First-principles data

C8H2Cu2N12O (C2/c) by r²SCAN+rVV10 => O–H nearest-neighbor distance 0.97 Å, C–N nearest-neighbor distance 1.16 Å, Cu–N nearest-neighbor distance 1.94 Å